Simulation summary

TASK on r2SCAN+rVV10 geometries run on orthorhombic (Pca2_1) Hf0.5Zr0.5O2(001) ferroelectric capacitor with Rh(111) electrodes at zero bias, 8 cation planes thick, ordered alloy, fcc Rh strained to fit the film, abrupt single-domain model, polarization counted from cubic fluorite (remark: the same calculation in HSE06 missed its lab check; the electrode is strained by up to 5.4%) finished: electron barrier Φ_e at the interface with negative bound polarization charge = 2.72 eV, n-type SBH (polarization into the interface) = 3.03 eV, hole barrier height for polarization directed away from the interface = 2.63 eV, p-type Schottky barrier with polarisation pointing towards the interface = 2.32 eV
r2SCAN+rVV10 run on Pca21 ZrO2(001) capacitor with VO2-terminated SrVO3(001) electrodes under short-circuit boundary conditions, 8 cation planes thick, cubic perovskite SrVO3 strained to fit the film, abrupt single-domain model, polarization counted from cubic fluorite (remark: the same calculation in HSE06 missed its lab check; the electrode is strained by up to 6.3%; an electrode reconstructed; sensitive to spin) finished: electron barrier Φ_e at the interface with negative bound polarization charge = 1.34 eV, n-type SBH (polarization into the interface) = 2.42 eV, hole barrier height for polarization directed away from the interface = 3.08 eV, p-type Schottky barrier with polarisation pointing towards the interface = 2.01 eV
PBEsol on r2SCAN+rVV10 geometries run on zero-bias junction of w-GaN(0001) with Ta-terminated TaN(111) on both sides, 8 cation planes thick, rock-salt TaN strained to fit the film, single domain (remark: the same calculation in HSE06 missed its lab check; an interface reacted; a band edge is near the Fermi level in r2SCAN+rVV10, so carriers may spill into the film; in GaN, electron barriers came out too high and hole barriers too low) finished: electron barrier Φ_e at the interface with negative bound polarization charge = 0.36 eV, n-type SBH (polarization into the interface) = -0.11 eV, hole barrier height for polarization directed away from the interface = 1.58 eV, p-type Schottky barrier with polarisation pointing towards the interface = 2.05 eV
LDA on r2SCAN+rVV10 geometries run on a shorted capacitor of tetragonal (P4mm) KNbO3 (001) between Al(001) electrodes, 17 cation planes thick, ending in KO, fcc Al strained to fit the film, abrupt single-domain model (remark: the same calculation in HSE06 missed its lab check; an electrode reconstructed; sensitive to the k-mesh; carriers spilled into the film in r2SCAN+rVV10, so barriers and fields reflect a pinned band edge, not the interface) finished: electron barrier Φ_e at the interface with negative bound polarization charge = -0.22 eV, n-type SBH (polarization into the interface) = -0.44 eV, hole barrier height for polarization directed away from the interface = 1.73 eV, p-type Schottky barrier with polarisation pointing towards the interface = 1.96 eV
r2SCAN+rVV10 run on a shorted capacitor of polar (Pca21) Hf0.5Zr0.5O2 (001) between Mo(110) electrodes, 8 cation planes thick, ordered alloy, bcc Mo strained to fit the film, single domain, polarization counted from cubic fluorite, with Si in place of all the outermost cations at its top interface, polarized away from the top interface (remark: the same calculation in HSE06 missed its lab check) finished: electron barrier Φ_e at the interface with negative bound polarization charge = 1.50 eV, n-type SBH (polarization into the interface) = 1.48 eV, hole barrier height for polarization directed away from the interface = 3.15 eV, p-type Schottky barrier with polarisation pointing towards the interface = 3.17 eV
r2SCAN+rVV10 run on orthorhombic (Pca2_1) HfO2(001) ferroelectric capacitor with Ti(0001) electrodes at zero bias, 8 cation planes thick, hcp Ti strained to fit the film, abrupt single-domain model, polarization counted from cubic fluorite (remark: the same calculation in HSE06 missed its lab check) finished: electron barrier Φ_e at the interface with negative bound polarization charge = 1.13 eV, n-type SBH (polarization into the interface) = 0.78 eV, hole barrier height for polarization directed away from the interface = 3.83 eV, p-type Schottky barrier with polarisation pointing towards the interface = 4.17 eV
PBEsol on r2SCAN+rVV10 geometries run on Pd(110)/wz-AlN(0001)/Pd(110) heterostructure under short-circuit conditions, 8 cation planes thick, fcc Pd strained to fit the film, abrupt single-domain model (remark: the same calculation in HSE06 missed its lab check) finished: electron barrier Φ_e at the interface with negative bound polarization charge = 3.28 eV, n-type SBH (polarization into the interface) = 2.46 eV, hole barrier height for polarization directed away from the interface = 0.92 eV, p-type Schottky barrier with polarisation pointing towards the interface = 1.73 eV
LDA on r2SCAN+rVV10 geometries run on a shorted capacitor of polar (Pca21) HfO2 (001) between B-ended ZrB2(0001) electrodes, 8 cation planes thick, AlB2-type ZrB2 strained to fit the film, abrupt single-domain model, polarization counted from cubic fluorite (remark: the same calculation in HSE06 missed its lab check) finished: electron barrier Φ_e at the interface with negative bound polarization charge = 2.07 eV, n-type SBH (polarization into the interface) = 2.73 eV, hole barrier height for polarization directed away from the interface = 2.34 eV, p-type Schottky barrier with polarisation pointing towards the interface = 1.68 eV
PBEsol on r2SCAN+rVV10 geometries run on zero-bias junction of FE Hf0.5Zr0.5O2(001) (Pca2_1) with B-terminated TiB2(0001) on both sides, 8 cation planes thick, ordered alloy, AlB2-type TiB2 strained to fit the film, abrupt single-domain model, polarization counted from cubic fluorite (remark: the same calculation in HSE06 missed its lab check) finished: electron barrier Φ_e at the interface with negative bound polarization charge = 1.84 eV, n-type SBH (polarization into the interface) = 2.42 eV, hole barrier height for polarization directed away from the interface = 2.26 eV, p-type Schottky barrier with polarisation pointing towards the interface = 1.68 eV
RPBE on r2SCAN+rVV10 geometries run on metal-ferroelectric-metal stack of (111)-oriented Pca2_1 ZrO2 and Si-terminated NiSi2(111) at zero bias, 6 cation planes thick, fluorite-type NiSi2 strained to fit the film, abrupt single-domain model, polarization counted from cubic fluorite (remark: the same calculation in HSE06 missed its lab check; the electrode is strained by up to 5.6%) finished: electron barrier Φ_e at the interface with negative bound polarization charge = 0.72 eV, n-type SBH (polarization into the interface) = 1.09 eV, hole barrier height for polarization directed away from the interface = 3.22 eV, p-type Schottky barrier with polarisation pointing towards the interface = 2.86 eV
PBEsol on r2SCAN+rVV10 geometries run on a shorted capacitor of polar (Pca21) Hf0.5Zr0.5O2 (111) between Ru(0001) electrodes, 6 cation planes thick, ordered alloy, hcp Ru strained to fit the film, abrupt single-domain model, polarization counted from cubic fluorite, with Al in place of all the outermost cations and 1/2 O removed for each outermost cation at its top interface, polarized toward the top interface (remark: the same calculation in HSE06 missed its lab check) finished: electron barrier Φ_e at the interface with negative bound polarization charge = 1.54 eV, n-type SBH (polarization into the interface) = 1.57 eV, hole barrier height for polarization directed away from the interface = 2.51 eV, p-type Schottky barrier with polarisation pointing towards the interface = 2.48 eV
r2SCAN+rVV10 run on zero-bias junction of w-Al0.67Sc0.33N(0001) with Ti-terminated TiN(111) on both sides, 12 cation planes thick, ordered alloy with zigzag chains of the rarer cation, rock-salt TiN strained to fit the film, abrupt single-domain model (remark: the same calculation in HSE06 missed its lab check; the electrode is strained by up to 5.6%) finished: electron barrier Φ_e at the interface with negative bound polarization charge = 0.68 eV, n-type SBH (polarization into the interface) = 1.76 eV, hole barrier height for polarization directed away from the interface = 2.68 eV, p-type Schottky barrier with polarisation pointing towards the interface = 1.61 eV
PBEsol with a finer k-mesh on r2SCAN+rVV10 geometries run on a shorted capacitor of polar (Pca21) ZrO2 (001) between RhAl(110) electrodes, 8 cation planes thick, CsCl-type RhAl strained to fit the film, abrupt single-domain model, polarization counted from cubic fluorite (remark: the same calculation in HSE06 missed its lab check) finished: electron barrier Φ_e at the interface with negative bound polarization charge = 1.41 eV, n-type SBH (polarization into the interface) = 1.56 eV, hole barrier height for polarization directed away from the interface = 2.43 eV, p-type Schottky barrier with polarisation pointing towards the interface = 2.28 eV
RPBE on r2SCAN+rVV10 geometries run on zero-bias junction of FE Hf0.5Zr0.5O2(111) (Pca2_1) with N-terminated MoN(0001) on both sides, 6 cation planes thick, ordered alloy, NiAs-type MoN strained to fit the film, abrupt single-domain model, polarization counted from cubic fluorite (remark: the same calculation in HSE06 missed its lab check; the electrode is strained by up to 5.4%; an electrode reconstructed) finished: electron barrier Φ_e at the interface with negative bound polarization charge = 2.72 eV, n-type SBH (polarization into the interface) = 2.49 eV, hole barrier height for polarization directed away from the interface = 1.39 eV, p-type Schottky barrier with polarisation pointing towards the interface = 1.63 eV
LDA on r2SCAN+rVV10 geometries run on a shorted capacitor of polar (Pca21) Hf0.5Zr0.5O2 (001) between W(110) electrodes, 8 cation planes thick, ordered alloy, bcc W strained to fit the film, abrupt single-domain model, polarization counted from cubic fluorite, with 1/2 H added for each outermost cation at its top interface, polarized away from the top interface (remark: the same calculation in HSE06 missed its lab check) finished: electron barrier Φ_e at the interface with negative bound polarization charge = 1.51 eV, n-type SBH (polarization into the interface) = 1.57 eV, hole barrier height for polarization directed away from the interface = 2.48 eV, p-type Schottky barrier with polarisation pointing towards the interface = 2.43 eV
RPBE on r2SCAN+rVV10 geometries run on short-circuited VN(110)/wurtzite AlN(0001)/VN(110) capacitor, 8 cation planes thick, rock-salt VN strained to fit the film, abrupt single-domain model (remark: the same calculation in HSE06 missed its lab check; the electrode is strained by up to 7.3%; an electrode reconstructed) finished: electron barrier Φ_e at the interface with negative bound polarization charge = 2.63 eV, n-type SBH (polarization into the interface) = 2.17 eV, hole barrier height for polarization directed away from the interface = 1.69 eV, p-type Schottky barrier with polarisation pointing towards the interface = 2.16 eV
PBEsol with a finer k-mesh on r2SCAN+rVV10 geometries run on wurtzite-phase AlN(0001) capacitor with MoO2-terminated SrMoO3(001) top and bottom electrodes shorted together, 8 cation planes thick, cubic perovskite SrMoO3 strained to fit the film, single domain (remark: the same calculation in HSE06 missed its lab check; an electrode reconstructed; an interface reacted; sensitive to spin) finished: electron barrier Φ_e at the interface with negative bound polarization charge = 3.04 eV, n-type SBH (polarization into the interface) = 1.86 eV, hole barrier height for polarization directed away from the interface = 1.14 eV, p-type Schottky barrier with polarisation pointing towards the interface = 2.33 eV
r2SCAN+rVV10 run on zero-bias junction of FE Hf0.5Zr0.5O2(001) (Pca2_1) with N-terminated WN(0001) on both sides, 8 cation planes thick, ordered alloy, NiAs-type WN strained to fit the film, abrupt single-domain model, polarization counted from cubic fluorite (remark: the same calculation in HSE06 missed its lab check; the electrode is strained by up to 7.2%; the relaxation didn't fully converge; an electrode reconstructed) finished: electron barrier Φ_e at the interface with negative bound polarization charge = 1.35 eV, n-type SBH (polarization into the interface) = 2.84 eV, hole barrier height for polarization directed away from the interface = 3.30 eV, p-type Schottky barrier with polarisation pointing towards the interface = 1.81 eV
r2SCAN+rVV10 run on wurtzite-phase AlN(0001) capacitor with SrO-terminated SrNbO3(001) top and bottom electrodes shorted together, 8 cation planes thick, cubic perovskite SrNbO3 strained to fit the film, abrupt single-domain model (remark: the same calculation in HSE06 missed its lab check; the electrode is strained by up to 5.7%; an electrode reconstructed; sensitive to spin) finished: electron barrier Φ_e at the interface with negative bound polarization charge = 3.88 eV, n-type SBH (polarization into the interface) = 0.74 eV, hole barrier height for polarization directed away from the interface = 0.94 eV, p-type Schottky barrier with polarisation pointing towards the interface = 4.09 eV
LDA on r2SCAN+rVV10 geometries run on Pt(111)/wz-Al0.67Sc0.33N(0001)/Pt(111) heterostructure under short-circuit conditions, 8 cation planes thick, ordered alloy with zigzag chains of the rarer cation, fcc Pt strained to fit the film, abrupt single-domain model, with 1/3 N added for each outermost cation at its top interface, polarized toward the top interface (remark: the same calculation in HSE06 missed its lab check) finished: electron barrier Φ_e at the interface with negative bound polarization charge = 1.47 eV, n-type SBH (polarization into the interface) = 1.80 eV, hole barrier height for polarization directed away from the interface = 1.30 eV, p-type Schottky barrier with polarisation pointing towards the interface = 0.97 eV
spin-polarized r2SCAN+rVV10 on geometries relaxed without spin run on zero-bias junction of FE ZrO2(001) (Pca2_1) with Ta-terminated TaC(111) on both sides, 8 cation planes thick, rock-salt TaC strained to fit the film, abrupt single-domain model, polarization counted from cubic fluorite (remark: the same calculation in HSE06 missed its lab check) finished: electron barrier Φ_e at the interface with negative bound polarization charge = 0.91 eV, n-type SBH (polarization into the interface) = 1.51 eV, hole barrier height for polarization directed away from the interface = 3.52 eV, p-type Schottky barrier with polarisation pointing towards the interface = 2.92 eV
TASK on r2SCAN+rVV10 geometries run on a shorted capacitor of tetragonal (P4mm) PbTiO3 (001) between Pd(001) electrodes, 16 cation planes thick, ending in TiO2 below and PbO above, fcc Pd strained to fit the film, abrupt single-domain model, polarized toward the top interface (remark: the same calculation in HSE06 missed its lab check) finished: electron barrier Φ_e at the interface with negative bound polarization charge = 1.40 eV, n-type SBH (polarization into the interface) = 0.78 eV, hole barrier height for polarization directed away from the interface = 1.13 eV, p-type Schottky barrier with polarisation pointing towards the interface = 1.76 eV
PBEsol on r2SCAN+rVV10 geometries run on ferroelectric orthorhombic (Pca2_1) HfO2(111) sandwiched between short-circuited Ir(111) electrodes, 6 cation planes thick, fcc Ir strained to fit the film, abrupt single-domain model, polarization counted from cubic fluorite (remark: the same calculation in HSE06 missed its lab check) finished: electron barrier Φ_e at the interface with negative bound polarization charge = 2.13 eV, n-type SBH (polarization into the interface) = 2.25 eV, hole barrier height for polarization directed away from the interface = 2.23 eV, p-type Schottky barrier with polarisation pointing towards the interface = 2.10 eV
spin-polarized r2SCAN+rVV10 on geometries relaxed without spin run on short-circuited thin-film capacitor of (001)-oriented P4mm PbTiO3 contacted by the SrO planes of two SrRuO3(001) electrodes, 17 cation planes thick, ending in TiO2, cubic perovskite SrRuO3 strained to fit the film, abrupt single-domain model (remark: the same calculation in HSE06 missed its lab check; sensitive to spin; carriers spilled into the film in r2SCAN+rVV10, so barriers and fields reflect a pinned band edge, not the interface) finished: electron barrier Φ_e at the interface with negative bound polarization charge = 1.24 eV, n-type SBH (polarization into the interface) = -0.05 eV, hole barrier height for polarization directed away from the interface = 0.69 eV, p-type Schottky barrier with polarisation pointing towards the interface = 1.98 eV